Computed values

DFT-HSE06 run on Cu₂SnTe₃ (Imm2), -1.6% biaxial strain in the (001) plane finished: average volume per atom = 28.6 Å3/atom
DFT-PBEsol run on CoFe₃Ni (Cmcm) finished: mean bond length at the Ni site for 8-fold coordination = 2.429 Å
MS1 run on thortveitite-type scandium pyrogermanate, -0.75% biaxial strain in the (100) plane finished: average volume per atom = 12.6 Å3/atom
DFT-r2SCAN run on Cd5PbSe6 (C2/m) finished: average volume per atom = 24.0 Å3/atom
HSE06+D3 run on LaFClI (R3m), -0.75% biaxial strain in the (0001) plane finished: out-of-plane strain ε_⊥ for the (0001) orientation = 0.554 %
DFT-PBEsol run on GeMoSi₃Ti (C2) finished: B_0 = 173 GPa
DFT-r2SCAN run on KSbTe₂ (C2/c) finished: softest optical mode frequency at q = 0 (negative if unstable) = 28.24 cm^-1, κ_l,avg (300 K) = 0.604 W/m·K, directionally averaged lattice thermal conductivity at 300 K without isotope scattering = 0.606 W/m·K
DFT-r2SCAN run on Ir₂Nb (I4/mmm) (remark: without LO-TO splitting) finished: maximum zone-center phonon frequency (no LO-TO splitting) = 179 cm^-1